HSE06 hybrid DFT run on Cd3HgSe4 [Pm-3m] (remark: doubtful: the cell and its end members may not have kept one structure) finished: E_mix (ref. CdSe and HgSe, both Fm-3m) = 2.248 meV/atom
mBEEF run on CdHgSe2 [P4/mmm] (remark: doubtful) finished: E_mix (ref. CdSe and HgSe, both Fm-3m) = 1.135 meV/atom